Computed values

According to DFT (r2SCAN), the (001) surface of Bi6ZnO8(SO4)2 (space group C2) (ending in half a plane of O over O, from the bulk band edges) has an electron affinity of 3.70 eV.
According to r²SCAN+rVV10, a (110) slab of Hg2CdS3 (space group Cmc2_1) (Hg2S2-terminated, with HgCdS2 beneath, from the bulk band edges) has an electron affinity of 4.90 eV.
According to hybrid DFT (HSE06), a (001) slab of CaIrO3-type MgGeO3 (MgO-terminated, with O beneath, from the bulk band edges) has an electron affinity of 2.85 eV.
At the hybrid DFT (HSE06) level, the (10-1) surface of Ba2GeTe2S2 (space group P21/m) (ending in Ba over Te and 2 S, from the bulk band edges) shows an electron affinity of 2.82 eV.
At the hybrid DFT (HSE06) level, a (100) slab of normal spinel MnGa2O4 (terminated by a half-occupied layer of Mn, with 2 O beneath, from the bulk band edges) shows an electron affinity of 2.78 eV.
According to hybrid DFT (HSE06), a (110) slab of filled skutterudite ThRu4P12 (terminated by a half-occupied layer of P, with Ru2P2 beneath, from the bulk band edges) has an electron affinity of 4.18 eV.
According to hybrid DFT (HSE06), a (001) slab of Co(C4H6N8)(N3)2 (space group P-1) (N-terminated, with H beneath, from the bulk band edges) has an electron affinity of 3.06 eV.
At the DFT (r2SCAN) level, a (001) slab of Ca2FeN2 (space group C2/m) (Fe-terminated, with N beneath, from the bulk band edges) shows an electron affinity of 2.43 eV.